Calculations on Zn5CdSe6 in P31m with DFT (r2SCAN) yield a largest normal-mode wavenumber at the simulation cell's Brillouin-zone center of 223.1 cm⁻¹ and an enthalpy of mixing ΔH_mix from the P63mc end members CdSe and ZnSe of 5.109 meV per atom.
With PET-OMAD-S (machine-learned potential), we obtain for Mg6La4CuAg in Fmm2 a largest normal-mode wavenumber at the simulation cell's Brillouin-zone center of 248.5 cm⁻¹ and an enthalpy of mixing ΔH_mix from the Pmm2 end members Mg3La2Ag and Mg3La2Cu of 0.217 meV per atom.
Calculations on YAlGe in P21/m with PET-MAD-S 1.6 (machine-learned potential) yield a largest normal-mode wavenumber at the simulation cell's Brillouin-zone center of 299.6 cm⁻¹.
With SevenNet-l3i5+D3(BJ) (machine-learned potential), we obtain for HfMo2O8 in P-3m1 a largest normal-mode wavenumber at the simulation cell's Brillouin-zone center of 979.0 cm⁻¹.